Simulation summary

crystal, symmetry, system, method, remark, calculated band gap [eV]
Bi1 Sb1 Te3, R3m, -, r2SCAN+rVV10, -, 0.43
Co3Ni2, R-3m, -, r2SCAN, -, 0.00
InGa3P2Sb2, Cmm2, -1.5% uniaxial strain along [100], r2SCAN+rVV10, doubtful: the gap is so narrow that the bands may be crossed or inverted, 0.11
Fe1 Pt3, I4/mmm, -1.5% biaxial strain in the (001) plane, PBEsol+DMFT, -, 0.00
AlZr4In5, P4/mmm, -, OFR2, -, 0.00
Hg2 S4 Te1 Zn3, Imm2, "+1.6% biaxial strain in the (001) plane, other dimensions held", HSE06, -, 0.62
Cu2 In2 S1 Te3, C2, +2.4% uniaxial strain along [001], HSE06, -, 1.01
Ac1 La1 Se1 Te3 Tl2, C2/m, +1% biaxial strain in the (001) plane, PBE0, -, 2.51
Au2 Mo3 V1, P1, -, HSE06, -, 0.00
B2Br3I3, P-6, at 3 GPa, DD-RSH-CAM, -, 4.00
Ti3Pt2NiSi3, P3m1, +1% uniaxial strain along [11-20], HSE06, -, 1.32
Cu1 Pd1 Pt1 Ru1, F-43m, on the lattice of FePtPdCu, r2SCAN, -, 0.00